crystal  symmetry  case  functional  remark  result
orthorhombic CaVO3  Pnma  (100) surface, 5.3 Å film  HSE06  doubtful: it includes the strain energy of another functional's geometry  surface energy 0.91 J/m2
bowieite (Rh<sub>2</sub>S<sub>3</sub>)  -  P<sub>S</sub> (site 1 of 2), 1 of 24 replaced  MS0  doubtful: it includes the strain energy of another functional's geometry  substitution energy 0.83 eV